Simulation summary

Q: What does r²SCAN give for Fe (Fm-3m) (remark: doubtful)?
A: The D(E) averaged from about 0.2 eV below to about 0.2 eV above E_F is 1.595 states/eV per atom, the Fermi velocity averaged over the Fermi surface is 3.785 10⁵ m/s, the arithmetic mean of the Voigt and Reuss shear moduli is 183.2 GPa, the Young's modulus (Voigt–Reuss–Hill average) is 460.4 GPa, the elastic stiffness c11 is 454.8 GPa and the elastic stiffness c12 is 245.5 GPa.
Experiment gives Fe (Im-3m) a shear modulus of 81.6 GPa (293 K). Experiment gives Fe (bcc, Im-3m) a Young's modulus of 197 GPa.

Task: estimate the PW91 result for MoWNb (P3m1) (under 2 GPa pressure).
Answer: average volume per atom 16.4 A^3/atom

Task: estimate the GGA-PBE result for stannite-type FeCu2GeS4 (remark: not the ground state).
Answer: cell parameter a 5.332 angstrom, c lattice constant 10.57 angstrom, density 4.241 g/cm^3, average nearest-neighbour interatomic distance 2.300 angstrom, minimum first-shell distance around Fe 2.301 angstrom and longest Fe bond length in the first coordination shell 2.301 angstrom
In the lab, it shows a = 5.325, c = 10.53 Å (briartite, stannite type) and a density of 4.25 g/cm³ (tetragonal, experimental density).

Q: What does GGA-PBEsol give for TiNbSr2O6 (I4/m)?
A: The lowest zone-centre optic mode frequency (negative when imaginary) is 21.81 cm-1.